Simulation summary

* hydrolysis of the Al–N bond in the AlN cluster model AlCl₂(H₂O)-NHAl(OH)₂(H₂O) by H2O in aqueous solution, 3 further explicit waters, in pure water, hydrolysis: r²SCAN-D4/SMD//B3LYP-D4 (remark: this method missed its lab check; includes the metal's uptake of water; the metal may hold too few waters; forms with a further bridge, which can be much lower, were left out) ΔGRC relative to isolated reactants (T = 25 °C) -25.5 kJ mol⁻¹, Gibbs energy of the transition state relative to the separated reactants (Al-N breaking and H transfer, 25 °C) 32.1 kJ mol⁻¹, ΔG of the product complex vs. separated reactants (25 °C) -77.6 kJ mol⁻¹
* aqueous cleavage of the Si-O bond in Si(OH)₃-OH by H2O with help from HF, 3 further explicit waters, etchant at 1 mol/L, associative path: LC-ωPBE-D3(BJ)/SMD//B3LYP-D4 (remark: this method missed its lab check) ΔGRC relative to isolated reactants (T = 25 °C) 21.8 kJ mol⁻¹, G(TS1) − G(separated reactants) for Si–O formation at 25 °C 68.8 kJ mol⁻¹, ΔG of the first intermediate (adduct) vs. separated reactants at 25 °C 65.2 kJ mol⁻¹, ΔG(IM2) relative to isolated reactants (adduct, T = 25 °C) 81.9 kJ mol⁻¹, relative free energy ΔG of the adduct INT3 at 25 °C with the separated reactants as reference 65.0 kJ mol⁻¹, ΔG of the product complex vs. separated reactants (25 °C) 21.9 kJ mol⁻¹
* hydrolysis of the Si–Ge bond in the SiGe cluster model Si(OH)₃-Ge(GeH₃)₃ by H2O in aqueous solution, 3 further explicit waters, in pure water, associative path: ωB97M-V/C-PCM//B3LYP-D4 (remark: this method missed its lab check) ΔGRC relative to isolated reactants (T = 25 °C) 9.9 kJ mol⁻¹, G(TS1) − G(separated reactants) for Si–O formation at 25 °C 62.6 kJ mol⁻¹, ΔG of the first intermediate (adduct) vs. separated reactants at 25 °C 61.0 kJ mol⁻¹, ΔG‡(TS2) with respect to the separated reactants for Si–Ge bond scission at 25 °C 59.1 kJ mol⁻¹, ΔG of the second intermediate vs. separated reactants (bond broken, new group bound to the center, 25 °C) 47.2 kJ mol⁻¹, Gibbs free energy of TS3 (H transfer) relative to the separated reactants at 25 °C 68.3 kJ mol⁻¹
* aqueous cleavage of the Si-H bond of SiH2(NH2)-H (a cluster model of hydrogen-rich nitride or polysilazane) by water, 3 further explicit waters, in pure water, associative path: DLPNO-CCSD(T)/CBS//B3LYP-D4 plus ωB97M-V/SMD solvation (remark: this method missed its lab check) ΔGRC relative to isolated reactants (T = 25 °C) 16.9 kJ mol⁻¹, first transition-state Gibbs energy referenced to infinitely separated reactants (silicon–oxygen bond formation and 4 hydrogen transfers, 25 °C) 79.2 kJ mol⁻¹, G(adduct intermediate) − G(separated reactants) at 25 °C -11.1 kJ mol⁻¹, TS2 free energy referenced to the infinitely separated reactants (Si–H bond rupture and 2-fold H transfer, 25 °C) 98.4 kJ mol⁻¹, ΔG of the product complex vs. separated reactants (25 °C) -90.0 kJ mol⁻¹
* the aqueous cleavage of the Ge-N bond of GeF3-NHGe(OH)3 (a cluster model of the oxidised surface of a nitride of Ge) by HF, 3 further explicit waters, etchant at 1 mol/L, associative path: ωB97M-V/SMD//B3LYP-D4 (remark: this method missed its lab check) ΔGRC relative to isolated reactants (T = 25 °C) 21.8 kJ mol⁻¹, Gibbs energy of activation for TS1 measured from the separated reactants (Ge-O formation and H transfer, 25 °C) 27.1 kJ mol⁻¹, ΔG of the first intermediate (adduct) vs. separated reactants at 25 °C -2.8 kJ mol⁻¹, ΔG(IM2) relative to isolated reactants (adduct, T = 25 °C) 15.2 kJ mol⁻¹, relative free energy ΔG of the adduct INT3 at 25 °C with the separated reactants as reference -17.9 kJ mol⁻¹, free energy of transition state TS4 relative to the separated reactants, Ge-F formation with transfer of one H, 25 °C -11.3 kJ mol⁻¹
* reaction of Si(OSiH₃)₂(SiH₃)-H with water, assisted by NH₃, in aqueous solution that breaks the Si-H bond (a cluster representing silicon's native oxide), 3 further explicit waters, etchant at 1 mol/L, associative path: ωB97M-V/C-PCM//B3LYP-D4 (remark: this method missed its lab check) ΔGRC relative to isolated reactants (T = 25 °C) 43.3 kJ mol⁻¹, Gibbs energy of activation for TS1 measured from the separated reactants (Si-O formation and H transfer, 25 °C) 51.4 kJ mol⁻¹, G(adduct intermediate) − G(separated reactants) at 25 °C 34.5 kJ mol⁻¹, Gibbs free energy of TS2 (Si–H bond cleavage with H transfer) relative to the separated reactants at 25 °C 69.7 kJ mol⁻¹, ΔG of the product complex vs. separated reactants (25 °C) -72.3 kJ mol⁻¹
* Si(OSiH₃)₂(SiH₃)-H cluster (model of silicon's native oxide) with its Si-H bond oxidized by ClO⁻ in water, 3 further explicit waters, etchant at 1 mol/L, multistep oxidation: r²SCAN-D4/SMD//B3LYP-D4 (remark: this method missed its lab check) ΔGRC relative to isolated reactants (T = 25 °C) 33.8 kJ mol⁻¹, G(adduct intermediate) − G(separated reactants) at 25 °C 11.2 kJ mol⁻¹, ΔG of TS2 relative to the separated reactants (H–O formation, Si–H and O–Cl cleavage, 25 °C) 31.3 kJ mol⁻¹, ΔG of the product complex vs. separated reactants (25 °C) -407.3 kJ mol⁻¹
* OH⁻-mediated In–O bond scission in the In₂O₃ model cluster InCl₂(H₂O)-OIn(OH)₂(H₂O) in water, 3 further explicit waters, etchant at 1 mol/L, hydrolysis: LC-ωPBE-D3(BJ)/SMD//B3LYP-D4 (remark: this method missed its lab check; includes the metal's uptake of water; the metal may hold too few waters; forms with a further bridge, which can be much lower, were left out) ΔGRC relative to isolated reactants (T = 25 °C) -62.0 kJ mol⁻¹, G(TS) − ΣG(isolated reactants) for In–O bond cleavage at 25 °C -37.1 kJ mol⁻¹, ΔG of the product complex vs. separated reactants (25 °C) -42.7 kJ mol⁻¹
* the aqueous cleavage of the Mo-O bond of MoO2(OH)-OMoO2OH (a cluster model of MoO3) by F⁻, 6 further explicit waters, etchant at 1 mol/L, a path on which the metal first binds the new group: LC-ωPBE-D3(BJ)/SMD//B3LYP-D4 (remark: this method missed its lab check; includes the metal's uptake of water; the metal may hold too few waters; forms with a further bridge, which can be much lower, were left out) ΔGRC relative to isolated reactants (T = 25 °C) -39.0 kJ mol⁻¹, Gibbs energy of activation for TS1 measured from the separated reactants (Mo-F formation and H transfer, 25 °C) -18.8 kJ mol⁻¹, relative Gibbs energy ΔG of the intermediate (bond uncleaved, incoming non-water group bound to the metal, 25 °C, separated reactants as zero) -64.2 kJ mol⁻¹, ΔG of the product complex vs. separated reactants (25 °C) -34.7 kJ mol⁻¹
* aqueous-phase scission of the silicon–oxygen bond in SiF₃-OSi(OH)₃ (a molecular model for SiO₂) by the F⁻ ion, no further explicit waters, etchant at 1 mol/L, associative path: ωB97M-V/SMD//B3LYP-D4 (remark: this method missed its lab check; with so few waters the separated reactants lie too high, so the etchant seems too reactive) ΔGRC relative to isolated reactants (T = 25 °C) -49.4 kJ mol⁻¹, G(TS1) − G(separated reactants) for Si–F formation at 25 °C -45.6 kJ mol⁻¹, G(adduct intermediate) − G(separated reactants) at 25 °C -113.9 kJ mol⁻¹, ΔG of the product complex vs. separated reactants (25 °C) 29.1 kJ mol⁻¹
* Si–C cleavage reaction Si(OH)F₂–CH₃ + OH⁻ + N(CH₃)₄⁺ in water (cluster model of low-κ OSG), 3 further explicit waters, etchant at 1 mol/L, its parts already together, associative path: ωB97M-V/SMD//B3LYP-D4 (remark: this method missed its lab check) ΔGRC relative to isolated reactants (T = 25 °C) -31.3 kJ mol⁻¹, first transition-state Gibbs energy referenced to infinitely separated reactants (silicon–oxygen bond formation and 2 hydrogen transfers, 25 °C) 32.3 kJ mol⁻¹, G(adduct intermediate) − G(separated reactants) at 25 °C -33.1 kJ mol⁻¹, ΔG‡(TS2) with respect to the separated reactants for Si–C scission with H transfer at 25 °C 107.6 kJ mol⁻¹, ΔG of the product complex vs. separated reactants (25 °C) -137.2 kJ mol⁻¹
* aqueous-phase scission of the zirconium–oxygen bond in Zr(OH)₃-OZr(OH)₃ (a molecular model for ZrO₂) by the F⁻ ion, 1 further explicit water, etchant at 1 mol/L, a path on which the metal first binds the new group: LC-ωPBE-D3(BJ)/SMD//B3LYP-D4 (remark: this method missed its lab check; includes the metal's uptake of water; the metal may hold too few waters; with so few waters the separated reactants lie too high, so the etchant seems too reactive; forms with a further bridge, which can be much lower, were left out) ΔGRC relative to isolated reactants (T = 25 °C) -24.3 kJ mol⁻¹, G(TS1) − G(separated reactants) for Zr–F formation at 25 °C -13.8 kJ mol⁻¹, free energy of intermediate 1 (bond not yet cleaved, new ligand other than water bound to the metal) at 25 °C with respect to the separated reactants -84.8 kJ mol⁻¹, relative Gibbs energy of TS2 (hydrogen transfer, 25 °C, separated reactants as zero) -29.3 kJ mol⁻¹, free energy of intermediate 2, with the bond unbroken and a new non-aqua ligand on the metal centre, relative to the isolated reactants at 25 °C -79.9 kJ mol⁻¹, Gibbs free energy of TS3 (Zr-O bond cleavage) relative to the separated reactants at 25 °C -23.2 kJ mol⁻¹
* H₃PO₄-mediated Ga–O bond scission in the Ga₂O₃ model cluster Ga(OH)₂(H₂O)-OGa(OH)₂(H₂O) in water, 3 further explicit waters, etchant at 1 mol/L, a path on which the metal first binds the new group: LC-ωPBE-D3(BJ)/SMD//B3LYP-D4 (remark: this method missed its lab check; includes the metal's uptake of water; the metal may hold too few waters; forms with a further bridge, which can be much lower, were left out) ΔGRC relative to isolated reactants (T = 25 °C) -26.6 kJ mol⁻¹, G(TS1) − G(separated reactants) for Ga–O formation at 25 °C -4.9 kJ mol⁻¹, ΔG‡(TS2) with respect to the separated reactants for Ga–O bond scission at 25 °C -17.7 kJ mol⁻¹, ΔG of the product complex vs. separated reactants (25 °C) -35.0 kJ mol⁻¹
* the aqueous cleavage of the Si-O bond of Si(OH)2-O in the ring Si(OH)2O(SiH2O)2 (a cluster model of strained SiO2) by HF with H3PO4, 3 further explicit waters, etchant at 1 mol/L, its parts already together, associative path: PBE0-D3(BJ)/SMD//B3LYP-D4 (remark: this method missed its lab check) ΔGRC relative to isolated reactants (T = 25 °C) 21.2 kJ mol⁻¹, G(TS1) − G(separated reactants) for Si–F formation at 25 °C 52.7 kJ mol⁻¹, G(adduct intermediate) − G(separated reactants) at 25 °C 31.4 kJ mol⁻¹, ΔG_TS2 (Si-O breaking + H transfer, T = 25 °C, relative to the free reactants) 38.3 kJ mol⁻¹, ΔG of the product complex vs. separated reactants (25 °C) -13.1 kJ mol⁻¹
* aqueous Si–O bond cleavage by H2O, assisted by H₃PO₄, in the low-k organosilicate model cluster Si(CH₃)₃-OH, 3 further explicit waters, etchant at 1 mol/L, associative path: r²SCAN-D4/SMD//B3LYP-D4 (remark: this method missed its lab check) ΔGRC relative to isolated reactants (T = 25 °C) 19.1 kJ mol⁻¹, Gibbs energy of activation for TS1 measured from the separated reactants (Si-O formation and H transfer, 25 °C) 78.3 kJ mol⁻¹, G(adduct intermediate) − G(separated reactants) at 25 °C 78.6 kJ mol⁻¹, ΔG of the product complex vs. separated reactants (25 °C) 6.8 kJ mol⁻¹
* wet-etch step in which water cleaves the Sn-O bond of SnF₃-OSi(OH)₃ (cluster model of Sn silicate), 3 further explicit waters, in pure water, hydrolysis: r²SCAN-D4/SMD//B3LYP-D4 (remark: this method missed its lab check; includes the metal's uptake of water; the metal may hold too few waters; forms with a further bridge, which can be much lower, were left out) ΔGRC relative to isolated reactants (T = 25 °C) -140.9 kJ mol⁻¹, G(TS) − ΣG(isolated reactants) for Sn–O bond cleavage at 25 °C -78.0 kJ mol⁻¹, ΔG of the product complex vs. separated reactants (25 °C) -120.7 kJ mol⁻¹